Calculated properties

Calculations on CH3 on Mo(110) with 7.1 preadsorbed F atoms per nm² (1.12 nm² cell) with rev-vdW-DF2 (remark: the layer rearranges into a higher form than its reference, and a lower one may exist) yield a d(C_ads–Mo_surf), shortest of 2.30 Å and a longest C-H bond length in the adsorbate of 1.13 Å.